{"formula": "NbTa2Si", "sg": "Ama2, #40", "case": "-0.5% biaxial strain in the (010) plane", "xc": "HSE03+SOC", "calculated band gap [eV]": 0.0}
{"formula": "Hg3Zn2S4Te", "sg": "R3m", "case": "on the lattice of Cd3Zn2S4Te", "xc": "HISS", "calculated band gap [eV]": 0.9}
{"formula": "CdCaGe", "sg": "P4/nmm, #129", "case": "on the lattice of CaMgGe", "xc": "SCAN", "calculated band gap [eV]": 0.0}
{"formula": "tetragonal KN3", "xc": "DD-r2SCANH", "calculated band gap [eV]": 7.7}
{"formula": "Sn4SiGe3", "sg": "R3m, #160", "xc": "DFT (PBEsol)", "calculated band gap [eV]": 0.0}
{"formula": "WTi2", "sg": "I4/mmm, #139", "case": "+1.5% biaxial strain in the (001) plane", "xc": "DFT-LDA", "calculated band gap [eV]": 0.0}
{"formula": "Be2SeTe", "sg": "I-42d, #122", "xc": "HSE06 hybrid DFT", "calculated band gap [eV]": 3.0}
{"formula": "Ru3W5", "sg": "Pm, #6", "case": "on the lattice of W5Mo3", "xc": "SG4", "calculated band gap [eV]": 0.0}